r²SCAN run on Ir6Al2B(110) surface (space group No. 225) finished: work function = 4.91 eV